Crystal, Symmetry, Case, Method, Result
AuLi₃S₂, "Ibam, orthorhombic", "(121) surface, outermost layer a half layer of Au, subsurface Li, from the bulk band edges", r2SCAN meta-GGA, IP 4.61 eV
Li₃NaO₄Si, "I4₁/a, tetragonal", "antisite Si on the Li sublattice (SiLi), Wyck. 16f, x/a = 0.03, y/b = 0.09, z/c = 0.56", HSE06 hybrid DFT, (3+/+) CTL above the VBM 4.01 eV; (3+/+) CTL below the CBM 2.47 eV
CuPbPr, "P6₃/mmc, hexagonal", "(10-10) surface, outermost layer a half layer of Pr, subsurface CuPb", r2SCAN meta-GGA, "surface relaxation Δz of the outer Pr atoms (relative to the slab center, outward positive) -0.33 Å"
elpasolite Cl₆Cs₂ErNa, -, "Cl-site vacancy (VCl), under the most favorable growth conditions for the defect", r2SCAN+rVV10 with HSE06 band edges, defect formation enthalpy with the Fermi energy at midgap -0.52 eV